HSE06 on r2SCAN geometries run on InGaZnO4 in a low-density amorphous state at 4.75 g/cm³, In atom (bonded to 5 O; 2.56 Å from the defect) at an O vacancy (charge +2; the missing O was bonded to 3 In; nearest metals In at 2.2 Å, In at 2.3 Å, In at 2.6 Å, Ga at 3.3 Å and Zn at 3.7 Å) (remark: such values missed their lab check, which had only other elements; a learned potential made the glass; includes a lasting rearrangement of the glass) finished: ¹¹⁵In C_Q = 377 MHz
HSE06 on r2SCAN geometries run on amorphous InZnO_x (In/Zn = 1/1), In atom (bonded to 6 O; 3.91 Å from the defect) at an O vacancy (charge 0; the missing O was bonded to 2 In and 1 Zn; nearest metals In at 1.7 Å, Zn at 1.7 Å, In at 1.8 Å, Zn at 3.4 Å and Zn at 3.5 Å) (remark: such values missed their lab check, which had only other elements; a learned potential made the glass) finished: ¹¹⁵In C_Q = -167 MHz